We ran r²SCAN+rVV10 on single Cu atom on freestanding pristine monolayer WSe2 in the 1H phase (where the atom settles on the sheet) and found that its Bader charge of Cu is 0.22 e, its Hirshfeld moment of Cu is 0.41 μB, its net spin moment is 1 μB, its shortest Cu-Se distance is 2.36 Å and its shortest Cu-W distance is 2.96 Å.
When an extra Cu atom in amorphous Y2O3 (charge 0, mean over cells) is calculated with r²SCAN (remark: a learned potential made the glass; charge or spin leaves the guest in some cells), the Bader charge of Cu (at the transition state of migration) is 0.42 e, the net spin moment (at the transition state of migration) is 1 μB, the distance from Cu to its nearest atom (at the transition state of migration) is 1.88 Å and the strain energy of the glass (at the transition state of migration) is 0.81 eV.
When a surface Cu atom (bonded to 9 Cu, and to O of the adsorbate; 0.1 Å above the adsorbate-free surface's top heavy atom) beside intact adsorbed SiMe3(OMe) on bare Cu(111) (coverage 1.14 per nm²) is calculated with r²SCAN on r²SCAN+rVV10 geometries, the Bader charge of Cu (ground state) is 0.12 e and the Bader charge of Cu (with the core hole, counting its charge) is 0.61 e.
We ran r²SCAN on Cu on N's site in Ta2N (P-31m) (the lowest of the inequivalent sites) and found that its Bader charge of Cu is -1.51 e, its magnetic moment of Cu is 0.0 μB, its relaxation volume is 12.9 Å³ and its shortest Cu-Ta distance is 2.36 Å.
We ran r²SCAN on copper on the tungsten sublattice at the (110) stacking fault in WSi2 (I4/mmm) (rigid-body shift (1/4)[1-11]) and found that its Bader charge of Cu (on the site nearest the fault plane) is 0.00 e, its distance from Cu to its nearest atom (on the site nearest the fault plane) is 2.386 Å, its Bader charge of Cu (far from the fault) is 0.07 e, its distance from Cu to its nearest atom (far from the fault) is 2.604 Å and its relaxation volume (far from the fault) is 0.2 Å³.
We ran r²SCAN on copper interstitial in amorphous LaAlO3 (total charge 0, sample mean over the set of cells) (remark: a learned potential made the glass; charge or spin leaves the guest in some cells) and found that its Bader charge of Cu (at the transition state of migration) is 0.61 e, its net spin moment (at the transition state of migration) is 1 μB, its distance from Cu to its nearest atom (at the transition state of migration) is 1.92 Å and its strain energy of the glass (at the transition state of migration) is 2.02 eV.
When single Cu adatom on a free-standing h-BN monolayer containing a single N vacancy (landing site for approach from below) is calculated with r²SCAN+rVV10, the Bader charge of Cu is -0.09 e, the Hirshfeld moment of Cu is 0.00 μB, the net spin moment is 0 μB and the shortest Cu-B distance is 1.95 Å.
When copper interstitial in amorphous GeO2 (charge -1 e, most stable site in each amorphous cell, cell-averaged) is calculated with r²SCAN (remark: a learned potential made the glass), the Bader charge of Cu is 0.51 e and the net spin moment is 0 μB.
When interstitial Cu at the intrinsic stacking fault on (111) in Si (Fd-3m) (charge +1) is calculated with r²SCAN (VASP), the Bader charge of Cu (on the lowest site in the fault) is -0.1 e, the shortest Cu-Si distance (on the lowest site in the fault) is 2.352 Å, the Bader charge of Cu (far from the fault) is 0.2 e and the shortest Cu-Si distance (far from the fault) is 2.413 Å.
We ran r²SCAN on interstitial H next to interstitial H in Cu2O (Pn-3m) (charge 0) and found that its Bader charge of Cu (one atom 4.1 Å from the defect's centre) is 0.58 e and its Bader charge of Cu (one atom 5.4 Å from the defect's centre) is 0.54 e.
When one Cu atom on suspended single-layer 1H-MoSe2 with a vacancy cluster of one Mo plus three nearest-neighbour Se atoms, cut from the top face (deposited from above, final relaxed position) is calculated with r²SCAN+rVV10, the Bader charge of Cu is 0.25 e, the Hirshfeld moment of Cu is 0.04 μB, the net spin moment is 1 μB, the shortest Cu-Se distance is 2.28 Å and the shortest Cu-Mo distance is 2.77 Å.